Calculated properties

Q: What does r²SCAN give for K3Pb5ThF17 (P1) (remark: with a line 79% as strong at 457 cm⁻¹)?
A: The strongest Raman line above 50 cm⁻¹ is 287 cm⁻¹.

Q: What does r²SCAN give for orthorhombic ordered Ge₀.₅Si₀.₅O₂ (Cmmm)?
A: The strongest Raman line above 50 cm⁻¹ is 906 cm⁻¹, the scattering efficiency of the strongest Raman line above 50 cm⁻¹ is 42.3 10⁻⁹ per cm and steradian, the scattering efficiency of all the Raman lines above 50 cm⁻¹, longitudinal ones aside is 70.7 10⁻⁹ per cm and steradian, the share of the strongest Raman line in the spectrum's area is 60 % and the highest vibration at Γ, without the longitudinal shift is 906 cm⁻¹.

Q: What does r²SCAN give for cubic ReV₂W (Fm3̄m)?
A: The strongest Raman line above 50 cm⁻¹ is 309 cm⁻¹ and the highest vibration at Γ, without the longitudinal shift is 309 cm⁻¹.